Calculated properties

W12Y5NaO32 [#6] by r²SCAN → heat of formation -2.56 eV atom⁻¹
PrPtSn [P-62m] by r²SCAN → heat of formation -1.13 eV atom⁻¹
Mg2As2O7 [C2/c] by r²SCAN → heat of formation -2.05 eV atom⁻¹
SnScY [#139] by GGA-PBEsol → heat of formation -0.71 eV atom⁻¹
ScMoGe [Pnma] by r²SCAN → heat of formation -0.61 eV atom⁻¹
TlBi2In3S9 [P21/m] by r²SCAN → heat of formation -0.56 eV atom⁻¹
PbInRh2 [#225] by r²SCAN → heat of formation -0.18 eV atom⁻¹
Hf2GeN [#194] by r²SCAN → heat of formation -1.19 eV atom⁻¹